DFT-HSE06 gives a Ga vacancy decorated with 2 H atoms near the Al2O3/GaN(0001) interface (interface 1 (Al2O3 on Ga-polar GaN(0001)), 0.8 Å into the GaN) (remark: one site in one model; not checked against measurements) an energy required to remove 2 H as free atoms, with the charge staying at -1 of 9.77 eV.
DFT-HSE06 gives an O vacancy with added 2 H near the interface of SiO2 on the polar faces of 4H-SiC (5.0 Å into the amorphous SiO2 from interface 1, the Si face, (0001), of 4H-SiC against SiO2) (remark: one site in one model; not checked against measurements) an energy required to remove 2 H as free atoms, with the charge staying at 0 of 6.00 eV, a binding energy (positive if bound) relative to 2 free H atoms (Fermi level at the VBM of 4H-SiC) of 6.00 eV, a binding energy (positive if bound) relative to 2 free H atoms (Fermi level at mid-gap of 4H-SiC) of 6.00 eV and a binding energy (positive if bound) relative to 2 free H atoms (Fermi level at the CBM of 4H-SiC) of 6.00 eV.